Formula & Symmetry & Theory & Mean atomic volume [Å3/atom] \\
\hline
spinel Ni2CoO4 & Fd-3m & r²SCAN & 9.6 \\